r2SCAN meta-GGA run on monoclinic Sn4SiGeAs8 [Pm] finished: density = 4.831 g/cm³, mean distance to the nearest neighbour = 2.496 Å, lattice constant a = 10.59 Å, lattice constant b = 4.043 Å, lattice constant c = 10.73 Å, β of the conventional cell = 118.5 °
DFT (PBE) run on rhombohedral Au4MgS6 [R-3m] finished: density = 5.703 g/cm³, mean distance to the nearest neighbour = 2.455 Å, lattice constant a = 7.691 Å, lattice constant c = 17.13 Å, mean distance from the Mg site to its 6 nearest neighbours = 2.612 Å
DFT (PBE) run on tetragonal NiCu [P4/nmm] finished: density = 8.905 g/cm³, mean distance to the nearest neighbour = 2.491 Å, lattice constant a = 2.522 Å, lattice constant c = 7.166 Å, mean distance from the Cu site to its 12 nearest neighbours = 2.546 Å
DFT (PBE) run on MgS2 [R-3m] finished: density = 2.333 g/cm³, mean distance to the nearest neighbour = 2.276 Å, lattice constant a = 3.983 Å, lattice constant c = 13.74 Å, mean distance from the Mg site to its 8 nearest neighbours = 2.954 Å